[r2SCAN+rVV10] Si(100)-2×1 with the dangling bond of every dimer atom saturated by one F, etch step F2(g) → F (on a further Si and a further Si) + F (on the site's neighbour Si), with the surface's Si-Si parted (the first reaction of F2 near the Si-Si dimer bond of (*Si)2(*SiF)SiF; biaxially strained by -2%), 1.14 nm² cell: ΔZPE for reactant adsorption = 0.02 eV, zero-point energy correction to the reaction energy relative to the separated reactants = 0.05 eV